Crystal; Method; Remark; Result
loss of one H atom from adsorbed CH3CHCH2 to the Mo(110) surface, leaving CH2CHCH2* and H*; rev-vdW-DF2; this method missed its lab check; "intrinsic activation energy of the surface step, from the adsorbed reactant 0.32 eV; energy of the activated complex relative to the reactant in the gas phase -1.42 eV"
reaction CHCHC(C(C)(CH))CHCHC* → CHCHCCHCHC* + CHCC* on Ru(10-11); rev-vdW-DF2; this method missed its lab check; intrinsic activation energy of the surface step, from the adsorbed reactant 1.02 eV